Simulation summary

1. PbCdS₂ (R3̄m, #166), on the lattice of PbCdSe2: PBE (remark: doubtful) m_e* 0.24 mₑ
2. Li₂CuN (P3m1, #156), +1.5% uniaxial strain along [11-20]: PBEsol unit-cell edge length a 3.625 Å, lattice constant c 7.501 Å, mass per unit volume 3.523 g/cm^3, ⟨d_NN⟩ 1.979 Å, shortest Li–neighbor distance in the first coordination shell 1.888 Å, longest Li bond length in the first coordination shell 2.494 Å
3. Li₂Co₃TaO₈ (R3̄m, #166): PET-OMat-S (machine-learned potential) average volume per atom 10 Å³ per atom
4. AgInTe2 (R3m): rev-vdW-DF2 DOS near E_F (about ±0.2 eV) 0.507 states/eV per atom, avg. Fermi velocity v_F 5.893 10⁵ m/s